Calculated properties

* SiH3SiH2 adsorbed on Co/Si-terminated CoSi(100) precovered with 2.6 acac per nm², 1.56 nm² cell, acac: acetylacetonate: optB88-vdW//rev-vdW-DF2 (remark: the same calculation in rev-vdW-DF2 missed its lab check on clean surfaces; the clean surface's cell may differ in width) change in adsorption energy relative to the clean surface (positive = weaker binding) 1.48 eV